{"formula": "transition state for gas-phase oxidative addition of H2S to PtCl2(CO) to give PtH(SH)Cl2(CO)", "case": "singlet-state reaction", "xc": "ωB97X-D3(BJ)", "S-H distance (breaking bond) [Å]": 2.16, "S-H Mayer bond order (breaking bond)": 0.24, "Pt-S distance (forming bond) [Å]": 2.26, "Pt-S Mayer bond order (forming bond)": 0.94, "Pt-H distance (forming bond) [Å]": 1.54, "Pt-H Mayer bond order (forming bond)": 0.78}